DFT results

[r²SCAN] Al2O3 (aluminium oxide) (space group R-3c), corundum phase, (10-10) biaxial tension, equal in-plane strains, relaxed along the plane normal (remark: not checked against measurements; in r2SCAN an instability sets in before the peak): biaxial σ_ideal (true stress, first peak) = 34.6 GPa, nominal equibiaxial strain at the stress maximum = 10 %, ratio of theoretical strength to biaxial modulus (σ_th/M) = 0.063